Simulation summary

| Compound | Space group | System | Theory | Remark | Density of states within about 0.4 eV of the Fermi energy [states/eV per atom] |
|---|---|---|---|---|---|
| Hf2Ti3C4 | C2/m | B substituting for C (next to 1 Hf and 5 Ti), 1 in 12 | N12 | - | 0.303 |
| Mg2VO4 | Fd-3m | - | HSEsol | doubtful: this method may have relaxed the cell to another structure than the given one | 0.000 |